Computed values

At the HSE06 on r2SCAN geometries level, an O atom (bonded to 1 In and 3 Zn; 2.89 Å from the defect) at an O vacancy (charge 0; the missing O was bonded to 2 In and 2 Zn; nearest metals In at 1.4 Å, Zn at 2.0 Å, Zn at 2.0 Å, Zn at 3.3 Å and Ga at 3.3 Å) in amorphous InGaZnO4 (cooled at 270 K/ps) (remark: such values missed their lab check; a learned potential made the glass; the structure isn't a minimum in HSE06; includes a lasting rearrangement of the glass) shows an oxygen-17 quadrupolar coupling C_Q of -4.17 MHz.

According to harmonic transition-state theory on RPBE//rev-vdW-DF2, the reaction Ru(chd)(CO)3* → Ru(chd)(CO)2* + CO* on Ru(0001) (chd: 1,3-cyclohexadiene) has a log10(kf/s⁻¹) at 200 °C of 11.6, a log10(kf/s⁻¹) at 300 °C of 11.9, a log10(kf/s⁻¹) at 400 °C of 12.1, a common logarithm of the rate constant of the back reaction in s⁻¹ per site, at 300 °C and unit coverages of 3.6 and a log₁₀ of the surface reaction probability per collision from the gas phase at 300 °C of 0.0.

According to harmonic transition-state theory on r2SCAN+rVV10//rev-vdW-DF2, the loss of one H atom from adsorbed CH2CHCHC to the Al/Ni-terminated NiAl(110) surface, leaving CHCHCHC* and H* (remark: the same calculation in rev-vdW-DF2 missed its lab check on barriers) has a log10(kf/s⁻¹) at 200 °C of 8.7, a log10(kf/s⁻¹) at 300 °C of 9.3, a log10(kf/s⁻¹) at 400 °C of 9.7 and a common logarithm of the rate constant of the back reaction in s⁻¹ per site, at 300 °C and unit coverages of 7.6.

At the ωB97M-V//ωB97X-D3(BJ) level, gaseous SiF3(OiPr) (name: trifluoro(isopropoxy)silane) (remark: the ion is at best metastable) shows a Si 3p AO contribution to the excess-electron MO (optimized anion) of 32 %, a Si 3s AO contribution to the excess-electron MO (optimized anion) of 32 %, a F 2p AO contribution to the excess-electron MO (optimized anion) of 19 %, a proportion of the added electron's orbital lying outside the occupied shells of the free atoms at the optimized anion geometry of 10 % and an rms radius of the added electron's orbital at the anion equilibrium geometry of 1.8 Å.

According to LAK + defect scattering theory, off-center Ni_Ti in orthorhombic titanium disilicide (Cmcm) (remark: not checked against measurements) has an orientationally averaged specific residual resistivity (dilute limit) of 103 μΩ cm per at.%.

At the transition-state theory with Eckart tunneling on PW6B95-D3(BJ)//ωB97X-D3(BJ) level, the gas-phase reaction HfI4 + SiH(OSiH3)3 → HfHI3 + SiI(OSiH3)3 (second reactant: a molecular model of a hydride; surface modeled: silica) (remark: not checked against measurements; another of the model's groups binds in the highest saddle, which may lie too low) shows a log10 k at 100 °C (high-pressure limit, k in cm³ molecule⁻¹ s⁻¹) of -24.0, a log10 k at 200 °C (high-pressure limit, k in cm³ molecule⁻¹ s⁻¹) of -21.4, a log10 k at 300 °C (high-pressure limit, k in cm³ molecule⁻¹ s⁻¹) of -20.4 and a log10 k at 400 °C (high-pressure limit, k in cm³ molecule⁻¹ s⁻¹) of -19.7.

At the B2GP-PLYP-D3(BJ)//ωB97X-D3(BJ) level, the gas-phase dissociative electron attachment e⁻ + MeC≡CMe → CH3CCCH2 + H⁻ (parent molecule: 2-butyne) (remark: not checked against measurements) shows a thermochemical threshold at 0 K of 3.27 eV.

At the harmonic transition-state theory on rev-vdW-DF2 level, the reaction Zr(CH3NCH2)(N(CH3)2)2(Cp)* → Zr(N(CH3)2)2(Cp)* + CH3NCH2* on Si-terminated ZrSi2(021) (axes c < a < b) (remark: this method missed its lab check on barriers) shows a log10(kf/s⁻¹) at 200 °C of 1.3, a log10(kf/s⁻¹) at 300 °C of 3.4, a log10(kf/s⁻¹) at 400 °C of 4.8 and a common logarithm of the rate constant of the back reaction in s⁻¹ per site, at 300 °C and unit coverages of -2.6.

At the ωB97X-V level, the reactant complex of the gas-phase oxidative addition CoCp(CO) + SiH2Cl2 → Co(SiH2Cl)CpCl(CO) (spin triplet) shows a sum of Hirshfeld atomic charges Σq over the fragment from reactant 1 of -0.08 e and a total spin population on the atoms of the first reactant of 1.95.

At the rev-vdW-DF2 level, an ordered monolayer of the phosphonic acid C11H25O3P (R-PO(OH)2 → RPO3H* + H*, R = undecyl, H* on a surface anion) on bare monoclinic HfO2(001) (3.79 molecules per nm², 1 per cell) (remark: this kind of calculation missed its lab check; such tilts were far too large; includes a rearrangement of the surface) shows a polar angle of the tail axis measured from the substrate normal of 49 deg.

According to transition-state theory on rev-vdW-DF2//r2SCAN+rVV10, bis(ethylbenzene)molybdenum adsorbed on a full inhibitor layer of acetylacetone (enol) (bound by Hacac → C5H7O2* + ½ H2; 3.3 per nm²) on bare Mo(110) (1.54 nm² cell) (remark: not checked against measurements; with estimated vibrations) has a decadic logarithm of the molecular desorption rate constant in s⁻¹ at 150 °C of 12.1.

According to PBE0-D3(BJ), the gas-phase reaction [Y(OiPr)3]2 → 2 Y(OiPr)3 (remark: not checked against measurements) has a heat of dissociation at 298 K of 280.0 kJ mol⁻¹ and a reaction entropy at 298 K and 1 bar of 266 J/(mol K).

At the r2SCAN+rVV10 level, the etch step (*Si)2(*SiF)Si• + CH3Cl(g) → (*Si)2(*SiF)SiCl + CH3(g) (the dangling bond taking Cl from CH3Cl) on F/Si(100)-(2×1) with F-Si-Si-F dimers (periodic slab with a lateral area of 1.18 nm²) shows a barrier ZPE correction (referenced to the adsorbed initial state) of -0.08 eV, a ZPE(TS) − ZPE(separated reactants) of -0.05 eV, a ZPE correction to the reactant adsorption energy of 0.03 eV and a ZPE(separated products) − ZPE(separated reactants) of -0.17 eV.

At the PBE0-D3(BJ)/SMD//B3LYP-D4 with no outer waters level, the aqueous conversion of [MnCl3(H2O)3] (octahedral, quintet) to [MnCl3(H2O)2] (square pyramidal, quintet) (stoichiometry completed with H₂O(l)) (remark: not checked against measurements) shows a standard Gibbs energy difference (products − reactants) at 25 °C of 6.4 kJ mol⁻¹.

At the r2SCAN level, the 10 non-hydroxyl O atoms (those within 4 Å of the defect) at interstitial H (charge +1; as a hydroxyl; nearest metals Ga at 2.4 Å, Ga at 2.5 Å, Ga at 2.5 Å, Zn at 2.6 Å and Zn at 2.7 Å) in a-Ga-Zn-O (cation ratio Ga:Zn = 1:1) (remark: not checked against measurements; a learned potential made the glass; without the cell's charged background, about 0.2 eV higher per unit of positive charge) shows a mean initial-state chemical shift in O 1s binding energy with respect to the same sites in the defect-free host of 0.25 eV.

At the LAK on r2SCAN geometries level, a Ga atom (bonded to 4 O; 3.04 Å from the defect) at an O vacancy holding one H (charge +1; as H on metal; the missing O was bonded to 3 Ga; nearest metals Ga at 1.7 Å, Ga at 1.8 Å, Ga at 2.2 Å, Ga at 3.5 Å and Ga at 3.5 Å) in a-Ga-Zn-O (cation ratio Ga:Zn = 5:1) (remark: such values missed their lab check; a learned potential made the glass) shows a gallium-71 quadrupolar coupling C_Q of 19.9 MHz.